Calculated properties

Calculations on Mn<sub>Zn</sub> in wurtzite zinc oxide in P6<sub>3</sub>mc (defect charge +1, spin magnetic moment 4 μ<sub>B</sub>) with DFT-r2SCAN yield an on-site IFC of Mn (softest axis) of 9.5 eV/Å², a Mn self-force constant in the principal direction of intermediate stiffness of 13.3 eV/Å² and a largest eigenvalue of the on-site force-constant matrix of Mn of 17.9 eV/Å².
Calculations on Mn<sub>In</sub> in cubic indium oxide (site In (C2), q = +2, 2 unpaired spins) with DFT-PBEsol yield an on-site IFC of Mn (softest axis) of 17.8 eV/Å², a Mn self-force constant in the principal direction of intermediate stiffness of 25.0 eV/Å² and a largest eigenvalue of the on-site force-constant matrix of Mn of 25.8 eV/Å².